Computed values

crystal & case & method & remark & ΔE_ads for the molecularly adsorbed state (negative = stable) [eV] \\
\hline
bare TiN(100) & (ethylcyclopentadienyl)(pyrrolyl)ruthenium adsorbed on a full inhibitor layer of acetic acid (bound by AcOH → C2H3O2* + ½ H2; 5.6 per nm²), less one molecule per cell,, 1.78 nm² cell & r2SCAN+rVV10 & not checked against measurements; its electronic state is in doubt & -1.34 \\